Calculated properties

formula & system & theory & remark & thermochemical reaction threshold ΔE(0 K) [eV] \\
\hline
gas-phase dissociative ionization e⁻ + W(CO)5(NCMe) → W(CO)5 + MeCN⁺ + 2 e⁻ & NCMe: acetonitrile & ωB97M-V//ωB97X-D3(BJ) & not checked against measurements & 13.32 \\
the gas-phase dissociative electron attachment e⁻ + Ti(NH2) → Ti + NH2⁻ & - & r2SCAN-D4//ωB97X-D3(BJ) & not checked against measurements; a ground state's spin is unsure & 3.46 \\
the gas-phase dissociative ionization e⁻ + MoH(CO)2 → Mo(CO)2⁺ + H + 2 e⁻ & - & ωB97M-V//ωB97X-D3(BJ) & not checked against measurements & 9.47 \\
the gas-phase dissociative electron attachment e⁻ + YCl3(OH2) → YCl2(OH2)⁻ (as loosely held pieces) + Cl & - & CCSD(T)//ωB97X-D3(BJ) & not checked against measurements & 4.57 \\
gas-phase dissociative electron attachment e⁻ + InMe(SH) → InMe + SH⁻ & - & r2SCAN-D4//ωB97X-D3(BJ) & not checked against measurements & -0.22 \\
dissociative electron capture by gaseous WF2(NH2) to give WF(NH2)⁻ and atomic fluorine & - & PBE0-D3(BJ)//ωB97X-D3(BJ) & not checked against measurements; a ground state's spin is unsure & 4.88 \\
gas-phase ion-pair formation e⁻ + TaCl2(NMe2) → TaCl(NMe2)⁺ + Cl⁻ + e⁻ & - & r2SCAN-D4//ωB97X-D3(BJ) & not checked against measurements; a ground state's spin is unsure & 7.85 \\
dissociative attachment process e + InBrI → I⁻ + InBr in the gas phase & - & ωB97M-V//ωB97X-D3(BJ) & not checked against measurements & -2.10 \\
gas-phase dissociative ionization e⁻ + GaHMe2 → GaHMe⁺ + CH3 + 2 e⁻ & - & B2GP-PLYP-D3(BJ)//ωB97X-D3(BJ) & not checked against measurements & 9.56 \\
the gas-phase dissociative ionization e⁻ + Ni(CO)3(OH2) → Ni(CO)3 + H2O⁺ + 2 e⁻ & - & r2SCAN-D4//ωB97X-D3(BJ) & not checked against measurements & 12.72 \\
the gas-phase dissociative ionization e⁻ + ZnH(vinyl) → ZnH⁺ + C2H3 + 2 e⁻ & - & r2SCAN-D4//ωB97X-D3(BJ) & not checked against measurements & 11.32 \\
the gas-phase dissociative electron attachment e⁻ + AlH(NMe2)2 → Al(NMe2)2⁻ + H & - & PBE0-D3(BJ)//ωB97X-D3(BJ) & not checked against measurements & 2.41 \\